According to PBE+U, CuFeNbO4 (space group P4322) has a lattice constant a of 6.332 Å and a lattice constant c of 9.213 Å.